Computed values

DFT-HSE06 predicts that ordered LiHgP$_{0.5}$Sb$_{0.5}$ (R3m, no. 160) (-0.5% uniaxial strain along [1-100]) has a density of states within about 0.2 eV of the Fermi level of 0.033 states/eV per atom, an energy relative to the unstrained cell of 0.107 meV/atom and a uniaxial stress, positive in tension of -0.313 GPa.
r2SCAN+D3(BJ) gives discandium carbide (P$\bar{3}$m1, no. 164) a density of states within about 0.2 eV of the Fermi level of 0.753 states/eV per atom and a mean Fermi velocity of 2.214 10⁵ m/s.
OFR2 gives ZrHf2TaN4 (P2/m) a density of states within about 0.2 eV of the Fermi level of 0.353 states/eV per atom.
DFT-PBEsol predicts that Cr$_3$N$_2$ (R$\bar{3}$m, no. 166) (-0.8% uniaxial strain along [1-100]) has a density of states within about 0.2 eV of the Fermi level of 0.734 states/eV per atom, an energy relative to the unstrained cell of 0.845 meV/atom and a uniaxial stress, positive in tension of -4.194 GPa.
DFT-HSE06 predicts that SrMg$_2$Ag$_4$ (I4/mmm, no. 139) (remark: doubtful) has a density of states within about 0.2 eV of the Fermi level of 0.267 states/eV per atom.
DFT-HSE06 gives ScP$_2$ (P6/mmm, no. 191) a density of states within about 0.2 eV of the Fermi level of 0.364 states/eV per atom and a mean Fermi velocity of 10.01 10⁵ m/s.
HSEsol predicts that rhombohedral CaC$_6$ has a density of states within about 0.2 eV of the Fermi level of 0.173 states/eV per atom.
r2SCAN+rVV10 predicts that ordered Ta$_{0.5}$Nb$_{0.5}$Co$_3$ (Fm$\bar{3}$m, no. 225) (+3% biaxial strain in the (110) plane) has a density of states within about 0.2 eV of the Fermi level of 0.769 states/eV per atom, an energy relative to the unstrained cell of 34.37 meV/atom and a mean in-plane stress, positive in tension of 14.96 GPa.
DFT-r2SCAN predicts that Au$_3$Cu$_2$In (P$\bar{6}$m2, no. 187) (on the lattice of Au3Ag2In) (remark: doubtful) has a density of states within about 0.2 eV of the Fermi level of 0.272 states/eV per atom.
optB88-vdW gives La2IrNi (R3m) a density of states within about 0.2 eV of the Fermi level of 0.997 states/eV per atom.
DFT-r2SCAN gives Nb2GaC (R3m) a density of states within about 0.2 eV of the Fermi level of 0.379 states/eV per atom, a mean Fermi velocity of 5.024 10⁵ m/s, a Drude plasma energy (mean over directions) of 4.746 eV, a Drude plasma energy (in the basal plane) of 5.552 eV, a Drude plasma energy (along c) of 2.437 eV and a resistivity times mean free path, ρλ (mean over directions) of 12.91 10⁻¹⁶ Ω m².
DFT-r2SCAN predicts that TiVSi (P4/nmm, no. 129) (-2% uniaxial strain along [100]) has a density of states within about 0.2 eV of the Fermi level of 0.503 states/eV per atom, an energy relative to the unstrained cell of -0.766 meV/atom and a uniaxial stress, positive in tension of 0.578 GPa.
DFT-PBEsol predicts that LiAg (Fd$\bar{3}$m, no. 227) has a density of states within about 0.2 eV of the Fermi level of 0.332 states/eV per atom.
mBEEF gives Ca$_4$La$_4$IrRu (I4/mmm, no. 139) (+1% biaxial strain in the (001) plane, other dimensions held) a density of states within about 0.2 eV of the Fermi level of 0.773 states/eV per atom.
TPSS gives AlZr2Ti (P4/mmm) a density of states within about 0.2 eV of the Fermi level of 1.091 states/eV per atom and a mean Fermi velocity of 3.189 10⁵ m/s.
BEEF-vdW gives MoNi2Al (P4/mmm) a density of states within about 0.2 eV of the Fermi level of 0.882 states/eV per atom.